Calculated properties

| compound | symmetry | system | method | result |
|---|---|---|---|---|
| Sc2IrInO8 | Cmmm | neutral Li interstitial, 24-atom cell | LDA | mean density of states in a window of roughly ±0.4 eV centred on EF 0.437 states/eV per atom |
| Ga2Sc4O | I4/mmm, #139 | (100) facet, 10.4 Å thick film | SOGGA | mean density of states in a window of roughly ±0.2 eV centred on EF 0.801 states/eV per atom |
| FeLaBaO4 | I4mm, #107 | (100) facet, 3.8 Å thick film | r2SCAN | surface energy γ 0.8 J m-2 |
| Mg5SrTe5Se | Cm, #8 | - | PBEsol | calculated energy gap 0.9 eV |